Calculated properties

amorphous Ge50As17Se24S9 was studied in r2SCAN+rVV10 (remark: a learned potential made the glass), where its harmonic heat capacity (500 K) equals 0.344 J/(g K) and its harmonic heat capacity (600 K) equals 0.346 J/(g K). non-crystalline germanium-arsenic-tellurium-selenium (25 at.% Ge, 14 at.% As, 33 at.% Te and 28 at.% Se) was studied in r2SCAN+rVV10 (remark: a learned potential made the glass), where its harmonic heat capacity (500 K) equals 0.264 J/(g K) and its harmonic heat capacity (600 K) equals 0.265 J/(g K). amorphous Zn38Ga37In25 oxide was studied in r2SCAN+rVV10 (remark: a learned potential made the glass), where its harmonic heat capacity (500 K) equals 0.518 J/(g K) and its harmonic heat capacity (600 K) equals 0.533 J/(g K). Within r2SCAN+rVV10, amorphous Si92Ca8 oxynitride with 28% N (remark: a learned potential made the glass) is found to have a harmonic heat capacity (500 K) of 0.953 J/(g K) and a harmonic heat capacity (600 K) of 1.02 J/(g K). Within r2SCAN+rVV10, non-crystalline Si23.8B10.4Ba4.2O49.9N11.7 (remark: a learned potential made the glass) is found to have a harmonic heat capacity (100 K) of 0.240 J/(g K), a harmonic heat capacity (150 K) of 0.360 J/(g K), a harmonic heat capacity (200 K) of 0.463 J/(g K), a harmonic heat capacity (250 K) of 0.552 J/(g K), a harmonic heat capacity (300 K) of 0.628 J/(g K) and a harmonic heat capacity (400 K) of 0.746 J/(g K). amorphous Ge23Si5Te62Se10 was studied in r2SCAN+rVV10 (remark: a learned potential made the glass), where its harmonic heat capacity (500 K) equals 0.234 J/(g K) and its harmonic heat capacity (600 K) equals 0.235 J/(g K). amorphous Zr64Hf36 oxide was studied in r2SCAN+rVV10 (remark: a learned potential made the glass), where its harmonic heat capacity (100 K) equals 0.144 J/(g K), its harmonic heat capacity (150 K) equals 0.224 J/(g K), its harmonic heat capacity (200 K) equals 0.287 J/(g K), its harmonic heat capacity (250 K) equals 0.333 J/(g K), its harmonic heat capacity (300 K) equals 0.367 J/(g K) and its harmonic heat capacity (400 K) equals 0.409 J/(g K). amorphous Al53Y47 oxide was studied in r2SCAN+rVV10 (remark: a learned potential made the glass), where its harmonic heat capacity (500 K) equals 0.678 J/(g K) and its harmonic heat capacity (600 K) equals 0.705 J/(g K). Within r2SCAN+rVV10, non-crystalline Al25Hf7.3La6.2O61.5 (remark: a learned potential made the glass) is found to have a harmonic heat capacity (500 K) of 0.561 J/(g K) and a harmonic heat capacity (600 K) of 0.585 J/(g K). Within r2SCAN+rVV10, non-crystalline Al23.9Hf13.4O62.7 (remark: a learned potential made the glass) is found to have a harmonic heat capacity (500 K) of 0.528 J/(g K) and a harmonic heat capacity (600 K) of 0.552 J/(g K). non-crystalline Hf18.8Ba10.3Ti7.7O63.2 was studied in r2SCAN+rVV10 (remark: a learned potential made the glass), where its harmonic heat capacity (100 K) equals 0.147 J/(g K), its harmonic heat capacity (150 K) equals 0.208 J/(g K), its harmonic heat capacity (200 K) equals 0.256 J/(g K), its harmonic heat capacity (250 K) equals 0.290 J/(g K), its harmonic heat capacity (300 K) equals 0.316 J/(g K) and its harmonic heat capacity (400 K) equals 0.348 J/(g K). amorphous Hf53La38Zr9 oxynitride with 36% N was studied in r2SCAN+rVV10 (remark: a learned potential made the glass), where its harmonic heat capacity (500 K) equals 0.321 J/(g K) and its harmonic heat capacity (600 K) equals 0.330 J/(g K). Within r2SCAN+rVV10, non-crystalline germanium-antimony-tellurium (42 at.% Ge, 27 at.% Sb and 31 at.% Te) (remark: a learned potential made the glass) is found to have a harmonic heat capacity (100 K) of 0.184 J/(g K), a harmonic heat capacity (150 K) of 0.212 J/(g K), a harmonic heat capacity (200 K) of 0.224 J/(g K), a harmonic heat capacity (250 K) of 0.230 J/(g K), a harmonic heat capacity (300 K) of 0.234 J/(g K) and a harmonic heat capacity (400 K) of 0.237 J/(g K). Within r2SCAN+rVV10, non-crystalline Sn24.3In6.7Ga4.2O64.9 (remark: a learned potential made the glass) is found to have a harmonic heat capacity (100 K) of 0.160 J/(g K), a harmonic heat capacity (150 K) of 0.238 J/(g K), a harmonic heat capacity (200 K) of 0.299 J/(g K), a harmonic heat capacity (250 K) of 0.346 J/(g K), a harmonic heat capacity (300 K) of 0.380 J/(g K) and a harmonic heat capacity (400 K) of 0.423 J/(g K). amorphous molybdenum-titanium-aluminum-niobium (58 at.% Mo, 16 at.% Ti, 14 at.% Al and 12 at.% Nb) was studied in r2SCAN (remark: a learned potential made the glass; some cells are partly ordered), where its harmonic heat capacity (100 K) equals 0.185 J/(g K), its harmonic heat capacity (150 K) equals 0.242 J/(g K), its harmonic heat capacity (200 K) equals 0.270 J/(g K), its harmonic heat capacity (250 K) equals 0.286 J/(g K), its harmonic heat capacity (300 K) equals 0.295 J/(g K) and its harmonic heat capacity (400 K) equals 0.305 J/(g K). non-crystalline Al24.4Sr12Hf5O58.6 was studied in r2SCAN+rVV10 (remark: a learned potential made the glass), where its harmonic heat capacity (100 K) equals 0.201 J/(g K), its harmonic heat capacity (150 K) equals 0.303 J/(g K), its harmonic heat capacity (200 K) equals 0.385 J/(g K), its harmonic heat capacity (250 K) equals 0.451 J/(g K), its harmonic heat capacity (300 K) equals 0.501 J/(g K) and its harmonic heat capacity (400 K) equals 0.569 J/(g K). Within r2SCAN+rVV10, non-crystalline Hf26.9Y5.5Si4O50.9N12.7 (remark: a learned potential made the glass) is found to have a harmonic heat capacity (500 K) of 0.344 J/(g K) and a harmonic heat capacity (600 K) of 0.357 J/(g K). non-crystalline Sb6TeSe3 was studied in r2SCAN+rVV10 (remark: a learned potential made the glass), where its harmonic heat capacity (500 K) equals 0.225 J/(g K) and its harmonic heat capacity (600 K) equals 0.226 J/(g K). Within r2SCAN+rVV10, non-crystalline Hf20.9Al12.8Zr1.8O64.5 (remark: a learned potential made the glass) is found to have a harmonic heat capacity (100 K) of 0.128 J/(g K), a harmonic heat capacity (150 K) of 0.200 J/(g K), a harmonic heat capacity (200 K) of 0.260 J/(g K), a harmonic heat capacity (250 K) of 0.306 J/(g K), a harmonic heat capacity (300 K) of 0.341 J/(g K) and a harmonic heat capacity (400 K) of 0.387 J/(g K). non-crystalline germanium-arsenic-tellurium (24 at.% Ge, 20 at.% As and 56 at.% Te) was studied in r2SCAN+rVV10 (remark: a learned potential made the glass), where its harmonic heat capacity (100 K) equals 0.184 J/(g K), its harmonic heat capacity (150 K) equals 0.210 J/(g K), its harmonic heat capacity (200 K) equals 0.222 J/(g K), its harmonic heat capacity (250 K) equals 0.228 J/(g K), its harmonic heat capacity (300 K) equals 0.232 J/(g K) and its harmonic heat capacity (400 K) equals 0.235 J/(g K). Within r2SCAN+rVV10, non-crystalline Si18.5Ge9.1Sr8.7O63.8 (remark: a learned potential made the glass) is found to have a harmonic heat capacity (500 K) of 0.699 J/(g K) and a harmonic heat capacity (600 K) of 0.735 J/(g K). non-crystalline Hf13.4Ti9.9Ta8.6O68.1 was studied in r2SCAN+rVV10 (remark: a learned potential made the glass), where its harmonic heat capacity (500 K) equals 0.400 J/(g K) and its harmonic heat capacity (600 K) equals 0.415 J/(g K). non-crystalline Zn31.5In14.8O53.7 was studied in r2SCAN+rVV10 (remark: a learned potential made the glass), where its harmonic heat capacity (100 K) equals 0.207 J/(g K), its harmonic heat capacity (150 K) equals 0.294 J/(g K), its harmonic heat capacity (200 K) equals 0.358 J/(g K), its harmonic heat capacity (250 K) equals 0.404 J/(g K), its harmonic heat capacity (300 K) equals 0.436 J/(g K) and its harmonic heat capacity (400 K) equals 0.475 J/(g K). Within r2SCAN+rVV10, amorphous C52H37Si11 at 1.723 g/cm³ (remark: a learned potential made the glass) is found to have a harmonic heat capacity (500 K) of 1.47 J/(g K) and a harmonic heat capacity (600 K) of 1.64 J/(g K). non-crystalline SiCN:H (67 at.% Si, 6 at.% C, 7 at.% N and 20 at.% H, 2.205 g/cm3) was studied in r2SCAN+rVV10 (remark: a learned potential made the glass; the alloy has partly unmixed), where its harmonic heat capacity (100 K) equals 0.305 J/(g K), its harmonic heat capacity (150 K) equals 0.481 J/(g K), its harmonic heat capacity (200 K) equals 0.618 J/(g K), its harmonic heat capacity (250 K) equals 0.720 J/(g K), its harmonic heat capacity (300 K) equals 0.796 J/(g K) and its harmonic heat capacity (400 K) equals 0.899 J/(g K). Within r2SCAN+rVV10, amorphous Al41Hf34Si25 oxide (remark: a learned potential made the glass) is found to have a harmonic heat capacity (100 K) of 0.158 J/(g K), a harmonic heat capacity (150 K) of 0.249 J/(g K), a harmonic heat capacity (200 K) of 0.326 J/(g K), a harmonic heat capacity (250 K) of 0.388 J/(g K), a harmonic heat capacity (300 K) of 0.437 J/(g K) and a harmonic heat capacity (400 K) of 0.505 J/(g K). Within r2SCAN+rVV10, non-crystalline SiC1.111N0.667 (2.122 g/cm3) (remark: a learned potential made the glass) is found to have a harmonic heat capacity (100 K) of 0.218 J/(g K), a harmonic heat capacity (150 K) of 0.393 J/(g K), a harmonic heat capacity (200 K) of 0.551 J/(g K), a harmonic heat capacity (250 K) of 0.683 J/(g K), a harmonic heat capacity (300 K) of 0.792 J/(g K) and a harmonic heat capacity (400 K) of 0.951 J/(g K). Within r2SCAN+rVV10, amorphous Ti56Ta25Bi19 oxide (remark: a learned potential made the glass) is found to have a harmonic heat capacity (100 K) of 0.164 J/(g K), a harmonic heat capacity (150 K) of 0.245 J/(g K), a harmonic heat capacity (200 K) of 0.309 J/(g K), a harmonic heat capacity (250 K) of 0.357 J/(g K), a harmonic heat capacity (300 K) of 0.392 J/(g K) and a harmonic heat capacity (400 K) of 0.439 J/(g K). Within r2SCAN+rVV10, non-crystalline germanium-antimony-tellurium-selenium (14 at.% Ge, 18 at.% Sb, 51 at.% Te and 17 at.% Se) (remark: a learned potential made the glass) is found to have a harmonic heat capacity (500 K) of 0.223 J/(g K) and a harmonic heat capacity (600 K) of 0.224 J/(g K). non-crystalline SiTe9 was studied in r2SCAN+rVV10 (remark: a learned potential made the glass), where its harmonic heat capacity (100 K) equals 0.169 J/(g K), its harmonic heat capacity (150 K) equals 0.188 J/(g K), its harmonic heat capacity (200 K) equals 0.197 J/(g K), its harmonic heat capacity (250 K) equals 0.202 J/(g K), its harmonic heat capacity (300 K) equals 0.204 J/(g K) and its harmonic heat capacity (400 K) equals 0.208 J/(g K). non-crystalline SiC4 (3.101 g/cm3) was studied in r2SCAN+rVV10 (remark: a learned potential made the glass; the glass is under strong stress), where its harmonic heat capacity (500 K) equals 1.10 J/(g K) and its harmonic heat capacity (600 K) equals 1.22 J/(g K). Within r2SCAN+rVV10, non-crystalline Zn33.1W6Ga3.9O57 (remark: a learned potential made the glass) is found to have a harmonic heat capacity (500 K) of 0.505 J/(g K) and a harmonic heat capacity (600 K) of 0.520 J/(g K).